Computed values

Ca2Zn3Al (Cm), (010) surface, 8.9 Å film
functional: optB86b-vdW
DOS near EF (about ±0.2 eV): 0.641 states/eV per atom